Computed values

With r2SCAN+rVV10, we obtain for Sc-doped wurtzite AlN with Sc on 8.33% of cation sites ((0001) film at 0% biaxial strain, one quasi-random Al44Sc4N48 cell) an average Born dynamical charge of Al transverse to the c axis of 2.55 e, an average Born effective charge of Al along the c axis of 2.71 e, an average Born dynamical charge of Sc transverse to the c axis of 2.94 e, an average Born effective charge of Sc along the c axis of 3.16 e, an average Born dynamical charge of N transverse to the c axis of -2.59 e and an average Born effective charge of N along the c axis of -2.74 e.
With r²SCAN, we obtain for a tin–hydrogen defect pair (Sn_Si–H_i) in Si (silicon) (net spin 0 μB at charge +1 and 1 μB at charge 0, in a metastable form at charge 0) (remark: one charge is never the lowest (negative U); such barriers missed their lab check, and real ones can be far lower) a classical e⁻ capture barrier (CCD curve crossing, q_initial = +1) of 0.00 eV and a non-radiative electron-capture barrier by Marcus theory, starting from charge state +1 of 0.00 eV.
Calculations on Br on O's site in alpha-Al2O3 (R-3c) (in its lowest form at each charge) with HSE (remark: not checked against measurements) yield a relaxation volume for q = +1, E_F at the VBM of 16.3 Å³, an Ω_rel for q = +1 with E_F at the conduction-band minimum of 24.5 Å³, a rate of change of the formation energy with equibiaxial tensile strain in (001), charge +1, Fermi level at the top of the valence band of -316 meV/%, a strain sensitivity of the defect formation energy under [100] uniaxial tensile stress, signed minimum over orientations (q = +1, Fermi level at VBM) of -132 meV/% and an upper limit over orientations of the formation energy vs. tensile strain slope, uniaxial stress along [100], charge +1, Fermi energy at the valence band edge of -100 meV/%.
With r2SCAN+rVV10, we obtain for polar orthorhombic (Pca21) ZrO2 with Al on 6.25% of the cation sites and compensating vacancies on 1.56% of the O sites ((001) film at -1% biaxial strain, one quasi-random Zr30Al2O63 cell) a Bader charge of Al (average) of 2.59 e, a Bader charge of Zr (average) of 2.69 e and a Bader charge of O (average) of -1.36 e.
With HSE06 on r2SCAN geometries, we obtain for Sn-doped InAs (F-43m, 6.6×10²⁰ cm⁻³, 3.7% of In sites substituted) (periodic array of neutral dopants, at the undoped r2SCAN+rVV10 lattice, no spin-orbit coupling) (remark: not checked against measurements; the Fermi level is uncertain; the sampled k-points may miss some valleys) an electron Fermi energy referenced to the conduction band edge of 1.427 eV.
Calculations on GaN constrained to the flat-layered hexagonal structure with Sc (25% of total cations) progressively filling consecutive cation layers stacked along [0001] (stress-free, Ga36Sc12N48 cell) with GGA-PBEsol yield an a of 3.450 Å and a c lattice parameter of 4.475 Å.
With one-shot HSE06 on r2SCAN+rVV10 orbitals and geometries, we obtain for an isolated slab with 6 metal-atom layers built from bulk P42/nmc HfO2 in the (101) orientation (indexed on a 3.6 × 3.6 × 5.2 Å cell, 1×2 cell, bare, doped with 2 Al for Hf and 1 O vacancy per 89 Å² cell, dopants in the outermost cation layer) (remark: not checked against measurements) a dopant solution energy with corundum Al2O3 and monoclinic HfO2 as reservoirs of 0.071 eV per Al.
With PBEsol on HSE06 geometries, we obtain for a nitrogen–nitrogen defect pair (NO–NO) in monoclinic gallium oxide (charge +1, spin 1/2, on the O site with 3 Ga at a mean 1.87 Å and the O site with 3 Ga at a mean 1.87 Å, about C2h symmetry, nucleus: Ga with 3 O at 1.82 to 1.87 Å and 1 N at 1.97 Å, 1.97 Å from the atom with the most spin, mean of 4 alike) (remark: this charge is never the stable one) a ⁶⁹Ga quadrupole coupling constant of 25.0 MHz and an atomic spin population (Voronoi partitioning) of 0.011 electrons.
Calculations on interstitial O (1.8 Å into the amorphous HfO2 from the electrode's outer plane; nearest its centre are O at 0.0 Å, Ti at 1.8 Å and Hf at 2.2 Å) in a stack of amorphous HfO2 layer between (001)-oriented TiN electrodes with an additional 5.2 oxygen atoms per square nanometre with PBEsol on r2SCAN geometries (remark: atoms' shifts narrowly missed their lab check; one small model of the interface; the stack has a lower, rebuilt form; includes a wider rearrangement of the stack; atoms move off their sites) yield an O 1s ΔBE due to the defect (initial state, single atom, r = 2.8 Å from the defect centre) of -0.34 eV, a N 1s ΔBE due to the defect (initial state, single atom, r = 3.0 Å from the defect centre) of -0.03 eV, a N 1s ΔBE due to the defect (initial state, single atom, r = 3.1 Å from the defect centre) of -0.03 eV, an O 1s ΔBE due to the defect (initial state, single atom, r = 3.1 Å from the defect centre) of -0.06 eV, an initial-state Ti 2p core-electron binding energy shift (ΔCEBE) induced by the defect on one atom lying 3.4 Å from its centre, the lower in value of 2 classes at that radius of -0.07 eV and a defect-induced Ti 2p core-level binding energy shift (initial-state approximation, single atom at 3.4 Å from the defect centre, higher-valued of 2 groups there) of 0.01 eV.
With GGA-PBEsol, we obtain for randomly distributed substitutional Ge on Si sites in NiSi (nickel monosilicide) (Pnma) (6.2 per 100 lattice sites, or 12% of the Si sites) a root mean square deviation (RMSD) of atomic positions from the lattice sites of 0.04 Å and a largest principal strain against the perfect crystal at equal volume (in any cell, uncertain by up to 2 points) of 0.7 %.
Calculations on NH3 adsorbed on GaN(0001), with NH2 on three in four of the top Ga atoms and NH3 on the rest (coverage 0.95 per nm², intact) with HSE06-D3//r2SCAN+rVV10 (remark: not checked against measurements; the slab has an unscreened polarization field) yield an adsorbate binding energy E_b (more negative = stronger binding) of -0.28 eV.
Calculations on the reaction N-H* + MoCl5 → N-MoCl4* + HCl at a full inhibitor layer of methanesulfonic acid (bound by MeSO3H + NH2* → CH3SO3* + NH3; 3.4 per nm²), less one molecule per cell, on amorphous Si3N4 film surface with NH2 and NH site densities of 4.3 and 4.3 nm⁻², respectively (1.16 nm² cell, gas at 10 Pa) with transition-state theory on rev-vdW-DF2//r2SCAN+rVV10 (remark: not checked against measurements; its edge-sharing tetrahedra may be unusually reactive; one patch of a glass that a learned potential made; the slab has a lower form; with estimated vibrations) yield a lg(r_net / s⁻¹) per site, competing pathways excluded, T = 250 °C of -2.4, a lg(r_net / s⁻¹) per site, competing pathways excluded, T = 400 °C of -1.5 and a lg(r_net / s⁻¹) per site, competing pathways excluded, T = 550 °C of -1.0.
With ωB97M-V/SMD//B3LYP-D4, we obtain for the breaking of the Si-N bond by HF2⁻(aq) in SiN_x modeled as the cluster Si(NH2)F2-NHSiH3 (3 further explicit waters, etchant at 1 mol/L, associative path) (remark: this method missed its lab check; ωB97M-V's Si-N barriers are far below those from measured etch rates) a Gibbs free energy of activation ΔG‡ at 25 °C for the greatest climb from the reactants or any previously reached minimum of 32.9 kJ mol⁻¹ and a log10 of the reaction rate per bond in 1/s from the Eyring equation at 25 °C with 1 M etchant of 7.0.
Calculations on (Al, Ta) co-doped rutile TiO2 with 1 Al and 1 Ta on Ti sites in 8 formula units (lowest arrangement found, (110) film at +2% biaxial strain, space group P1) with r2SCAN+rVV10 (remark: not checked against measurements; for one orientation of the dopants) yield an Al effective coordination number of 5.9, a maximum deviation of aluminum from its ideal crystallographic position of 0.01 Å, an average length of the bonds to tantalum of 1.987 Å, a shortest Ta bond length of 1.964 Å, a Ta effective coordination number of 6 and a maximum deviation of tantalum from its ideal crystallographic position of 0.04 Å.
With r2SCAN+rVV10, we obtain for thiophene adsorbed on TiN(111), with a full layer of NH in the places of the next N (coverage 1.08 per nm², intact) (remark: an idealized termination) a shortest nonbonded S···H distance between adsorbate S and surface H of 2.76 Å.
With scalar-relativistic r2SCAN, we obtain for an isolated system of one neutral chlorine atom and one neutral niobium atom (lowest electronic state found, classical scattering by the repulsive part of the potential, Cl striking Nb at rest, by laboratory energy) (remark: not checked against measurements) a stopping cross section due to elastic nuclear collisions at 138 eV of 220 eV Å², a stopping cross section due to elastic nuclear collisions at 414 eV of 402 eV Å², a stopping cross section due to elastic nuclear collisions at 1382 eV of 668 eV Å² and a stopping cross section due to elastic nuclear collisions at 4145 eV of 962 eV Å².
With PBEsol on r2SCAN+rVV10 geometries, we obtain for a Pca2_1 Hf0.5Zr0.5O2 (100) slab in vacuum (6 cation layers) (polar axis c, Hf and Zr in alternate planes, with 1 HCl taken up on each face per 26 Å² cell) (remark: not checked against measurements) a surface energy per unit area (mean of both faces, relative to the crystal and free HCl at 0 K) of 0.54 J/m2, a relative energy ΔE taking the bulk m-phase (P21/c) and isolated HCl at 0 K as zero of 197.4 meV per cation, a parent-crystal ΔE vs. bulk monoclinic (P21/c) of 55.2 meV per cation and a reaction energy per HCl taken up by the bare film (negative if exothermic) of -1.604 eV.
With HSE, we obtain for substrate-free 1L-WSi2N4 with one adsorbed O atom (remark: an unsure charge correction; such values missed their lab check) a (1−/2−) defect level above the top of the valence band of 1.59 eV, a (1−/2−) defect level below the bottom of the conduction band of 1.05 eV and an ε(-1/-2) vs. vacuum of -3.89 eV.
With optB88-vdW//rev-vdW-DF2, we obtain for an adlayer of atomic Cl on Si-terminated TiSi(210) (axes b < c < a) (0.97 nm² cell) (remark: not checked against measurements) an integral formation energy per adsorbate at 1.0 nm⁻², referred to gaseous Cl2 of -2.39 eV, an integral formation energy per adsorbate at 2.1 nm⁻², referred to gaseous Cl2 of -2.39 eV, an integral formation energy per adsorbate at 3.1 nm⁻², referred to gaseous Cl2 of -2.35 eV, an integral formation energy per adsorbate at 4.1 nm⁻², referred to gaseous Cl2 of -2.34 eV, an integral formation energy per adsorbate at 6.2 nm⁻², referred to gaseous Cl2 of -2.20 eV and an integral formation energy per adsorbate at 7.2 nm⁻², referred to gaseous Cl2 of -2.13 eV.
With r²SCAN, we obtain for interstitial lithium (Li_i) in ZrN (zirconium nitride) (Fm-3m) (remark: not checked against measurements) a Li defect formation energy (reference: elemental bulk Li) of 4.10 eV.
Calculations on a Pca2_1 HfO2 (010) slab in vacuum (2 cation layers) (polar axis c, with 2 × (O replaced by 2 F) on each face per 26 Å² cell) with HSE06 on r2SCAN+rVV10 geometries (remark: not checked against measurements; the film left that phase as it relaxed, and what it became depends on the search; the k-mesh can miss a band edge) yield an ionization energy averaged over both surfaces of 8.63 eV, an EA (average of both surfaces) of 2.16 eV and a calculated band gap E_g (counting any surface states) of 6.47 eV.
With rev-vdW-DF2, we obtain for adsorption of RuO4 on Ta-terminated θ-TaN(0001) (bare) (coverage 1.12 per nm², intact) (remark: partly dissociated, with a bond stretched by over 18%; the surface is metastable, as it has a lower form; at best metastable, as a reacted form is lower in r2SCAN+rVV10) a closest bonding distance of adsorbate O to surface Ta of 2.13 Å.
With r2SCAN ΔSCF on HSE06 geometries, we obtain for an O atom (bonded to 2 Si at 1.60 Å with an angle of 156°; 2.9 Å from the defect's centre; 4.6 Å into the amorphous SiO2 from the interface) at an O dangling bond (backed by one Si) with F in place of the O (charge 0; 5.4 Å into the amorphous SiO2 from the interface) in a stack of SiO2/Si(001) (model 3) (remark: atoms' shifts narrowly missed their lab check; one small model of the interface) an E_B(O 1s, with defect) − E_B(O 1s, same atom without defect) of -0.37 eV.
With r2SCAN+rVV10, we obtain for the reaction H* + H* → H2(g) (recombinative desorption) at neighbouring atoms of two dimers in one row (Ge-H and Ge-H) on Ge(001) 2×1 surface without co-adsorbates (2.56 nm² cell) a transition-state interatomic distance of the H–H bond made in the reaction of 1.06 Å, a R(Ge-H) in the transition-state geometry, shorter of the two bonds broken of 1.81 Å, a TS bond length of the longer of the two Ge–H bonds that are cleaved of 1.83 Å and a lower-bound estimate of the transition structure's imaginary frequency of 1032 cm⁻¹.